Computed values

| formula | symmetry | case | method | remark | result |
|---|---|---|---|---|---|
| wurtzite AlN | - | (Ga_Al–Zn_Al) defect complex, charge 0, spin 1/2, about Cs symmetry, nucleus: Al with 4 N at 1.87 to 1.90 Å, 1.9 Å from the atom with the most spin, mean of 2 alike | r2SCAN on HSE06 geometries | - | ²⁷Al nuclear quadrupole coupling constant (NQCC) 4.45 MHz; spin-up minus spin-down electron count in the atom's Voronoi cell -0.003 electrons |
| Ru2Al3 | I4/mmm | Be on Ru's site, rich limits set by the pure elements or spontaneous vacancies, ignoring other compounds | optB86b-vdW on r2SCAN geometries | not checked against measurements | Be impurity formation energy in the Ru-rich limit, referenced to bulk Be 1.89 eV; Be impurity formation energy in the Al-rich limit, referenced to bulk Be 0.21 eV |
| Ge monovacancy in the vicinity of the Si0.5Ge0.5(001)/SiO2 interface with Si0.5Ge0.5 epitaxially strained to Si | - | Si0.5Ge0.5 side of interface 1, d = 2.1 Å, NN = 2 Ge + 2 Si | HSE | one site in one model; the defect moves or rebonds away from this site; the carrier is trapped on other atoms nearby; its rebonding leaves an atom further out short of a bond; this method missed its lab check | isotropic HFCC (73Ge) of the atom with the largest spin population, charge state -1 -131.3 MHz |
| ZrSiO4 | I41/amd | La on Zr's site next to N on O's site, in its lowest form at each charge | DD-r2SCAN | the pair may not be bound; not checked against measurements | relaxation volume ΔV_rel of the -2 charge state, Fermi energy at the valence band edge 21.3 Å3; charge-state -2 relaxation volume, Fermi level pinned to the conduction band edge 12.7 Å3; gradient of formation energy against tensile biaxial strain, (001) plane, charge -2, p-type limit (EF at VBM) -377 meV/%; strain sensitivity of the defect formation energy under [100] uniaxial tensile stress, signed minimum over orientations (q = -2, Fermi level at VBM) -182 meV/%; upper limit over orientations of the formation energy vs. tensile strain slope, uniaxial stress along [100], charge -2, Fermi energy at the valence band edge -177 meV/% |
| the reaction CH3CH(CH3)OH* → CH3CH(CH2)OH* + H* on Ru(0001) precovered with 5.9 Cl per nm² | - | 1.02 nm² cell | harmonic transition-state theory on optB88-vdW//rev-vdW-DF2 | the same calculation in rev-vdW-DF2 missed its lab check on clean surfaces' barriers; any barrier to entering the layer is left out; may be too fast, as any rise to the separated fragments isn't counted | decadic logarithm of the reactive sticking coefficient at 300 °C in the absence of blocking by the layer -1.8 |
| ferroelectric Pca2_1 Hf0.5Zr0.5O2(001) film sandwiched between Ti-terminated TiN(111) electrodes under short-circuit conditions | - | 10 cation monolayers, chemically ordered, rocksalt TiN epitaxially strained to the ferroelectric, atomically sharp interfaces, monodomain, P referenced to the Fm-3m fluorite phase | spin-polarized r2SCAN+rVV10 on geometries relaxed without spin | the same calculation in r2SCAN+rVV10 missed its lab check; includes any change in the interface's bonding | n-type SBH difference between polarization states (away from minus toward the electrode) 0.42 eV |
| first transition structure for H3O⁺-assisted scission of the Sc-N bond of ScCl2(H2O)-NHSc(OH)2(H2O), a molecular model of ScN, by HF in water | - | 3 further explicit waters, etchant at 1 mol/L, its parts already together, a path on which the metal first binds the new group; at this point: Sc-F forms | ωB97M-V/SMD//B3LYP-D4 | - | Wiberg bond index (WBI) for the Sc-N bond to the departing group 0.45; q_IAO(central Sc) 1.19 e; leaving-nitrogen IAO charge -0.99 e; Wiberg bond index of the forming Sc–F bond 0.11 |
| Ge | Fd-3m | O interstitial at the 90° Shockley partial dislocation, Burgers vector 1/6⟨112⟩, line along ⟨110⟩, glide plane (111), core structure: glide set, with the single-period reconstruction, one defect per 16.1 Å of line | HSE06 on r2SCAN geometries | not checked against measurements; an electronic state is unsure | lowest-formation-energy charge state in the dislocation core, EF at midgap 0.00 e; ground-state charge of the defect in bulk material away from the dislocation, EF at the middle of the band gap 0.00 e |